formula  symmetry  method  result
cubic NbMnFeSn  #216  optPBE-vdW  longitudinal speed of sound in a polycrystal 5.975 km/s; transverse speed of sound in a polycrystal 3.283 km/s; elastic Debye temperature 445.8 K
trigonal La$_3$LuS$_6$  #156  DFT-r2SCAN  theoretical smallest direct gap 2.633 eV